InGaZnO4 (amorphous), Ga atom (neighbours O at 1.89, 1.90, 1.95, 2.02 and 2.03 Å; nearest metal Zn at 2.86 Å; 3.19 Å from the defect) at interstitial H (charge +1; as a hydroxyl; nearest metals Ga at 2.6 Å, In at 2.6 Å, Zn at 2.6 Å, Zn at 2.9 Å and Ga at 3.2 Å) by HSE06 ΔSCF on r²SCAN geometries (remark: not checked against measurements; a learned potential made the glass; includes a lasting rearrangement of the glass; without the cell's charged background, about 0.2 eV higher per unit of positive charge) => ΔBE(Ga 2p) relative to the Ga mean in the defect-free film -0.12 eV